Computed values

DFT-PBEsol gives the (110) surface of Ba4SiCl4 (space group C2/m) (13.2 Å film) an electron affinity (EA) of 2.16 eV.
DFT (r2SCAN) gives the neutral V_Sn defect (3-fold site) in Sn4Bi2P (space group R-3m) (pure-element reservoirs, 28-atom supercell) (remark: doubtful) a formation energy E_f of 0.54 eV.
BLYP predicts that the (100) surface plane of W2CoPt (space group I4/mmm) (t_film = 3.8 Å) has an electronic DOS in a window of about ±0.2 eV centered on the Fermi energy of 1.067 states/eV per atom.
DFT-PBEsol gives Ca2SnTe3 (space group Immm) a compression modulus of 42 GPa.
r2SCAN+SOC predicts that the (100) surface plane of HfZrNb2Si2 (space group I4mm) (t_film = 3.8 Å) has an electronic DOS in a window of about ±0.2 eV centered on the Fermi energy of 1.296 states/eV per atom.
BEEF-vdW gives the neutral V_In defect (next to 12 Cu, 1 In and 3 Sn) in Cu8In3Sn (space group Cm) (pure-element reservoirs, 36-atom supercell) (remark: doubtful: it includes the strain energy of another functional's geometry) a formation energy E_f of 0.05 eV.
hybrid DFT (HSE06) predicts that the Cu_Co defect in natrochalcite-type NaH3Co2Mo2O10 (site fraction 1/4) (remark: doubtful: it includes the strain energy of another functional's geometry) has a substitutional energy of 1.91 eV.
HSE12s predicts that the (010) surface plane of RbBeCl3 (space group Cmc21) (t_film = 20.6 Å) has a calculated Eg^dir of 6.484 eV.